Computed values

Calculations on cubic TcPbO3 in Fd-3m with r2SCAN yield an elastic constant C11 of 246 GPa, an elastic constant C12 of 121 GPa and an elastic constant C44 of 89.0 GPa.
Calculations on rhombohedral ScY3La4S8 in R-3m with r2SCAN yield an elastic constant C11 of 149 GPa, an elastic constant C12 of 43.4 GPa, an elastic constant C13 of 77.4 GPa, an elastic constant C33 of 124 GPa, an elastic constant C44 of 72.8 GPa and an elastic constant C14 of -30.2 GPa.
Calculations on orthorhombic Pt5Co in Amm2 with r2SCAN yield an elastic constant C44 of 95.6 GPa, an elastic constant C55 of -0.7 GPa and an elastic constant C66 of 76.0 GPa.
Calculations on tetragonal TaLi4O5 in I4/m with r2SCAN yield an elastic constant C16 of -3.5 GPa.
With r2SCAN, we obtain for FeRu4ZnGa2 in P4/mmm an elastic constant C11 of 391 GPa, an elastic constant C12 of 106 GPa, an elastic constant C13 of 182 GPa, an elastic constant C33 of 312 GPa, an elastic constant C44 of 143 GPa and an elastic constant C66 of 65.9 GPa.
Calculations on trigonal TiYSbO6 in P312 with r2SCAN yield an elastic constant C11 of 305 GPa, an elastic constant C12 of 142 GPa, an elastic constant C13 of 107 GPa, an elastic constant C33 of 191 GPa, an elastic constant C44 of 81.5 GPa and an elastic constant C15 of 24.1 GPa.
Calculations on triclinic Mo16YO44 in P1 with r²SCAN+U yield an elastic constant C45 of 0.5 GPa, an elastic constant C46 of -2.2 GPa and an elastic constant C56 of 2.5 GPa.
Calculations on CoGe in Pnma with r2SCAN yield an elastic constant C44 of 108 GPa, an elastic constant C55 of 138 GPa and an elastic constant C66 of 138 GPa.
Calculations on orthorhombic Fe2WB4 in Immm with r2SCAN yield an elastic constant C44 of 178 GPa, an elastic constant C55 of 212 GPa and an elastic constant C66 of 224 GPa.
With r2SCAN, we obtain for monoclinic Pd4La3Si2 in C2/m an elastic constant C44 of 32.3 GPa, an elastic constant C55 of 23.7 GPa, an elastic constant C66 of 14.9 GPa, an elastic constant C15 of -7.5 GPa, an elastic constant C25 of -15.2 GPa and an elastic constant C35 of 5.1 GPa.
Calculations on MgSn2O3 in Pnma with r2SCAN yield an elastic constant C11 of 59.1 GPa, an elastic constant C12 of 35.5 GPa, an elastic constant C13 of 22.8 GPa, an elastic constant C22 of 109 GPa, an elastic constant C23 of 71.6 GPa and an elastic constant C33 of 95.8 GPa.
With r2SCAN, we obtain for monoclinic Al7Pd4Y3 in C2/m an elastic constant C44 of 67.9 GPa, an elastic constant C55 of 33.8 GPa, an elastic constant C66 of 41.7 GPa, an elastic constant C15 of -2.7 GPa, an elastic constant C25 of -8.2 GPa and an elastic constant C35 of 6.2 GPa.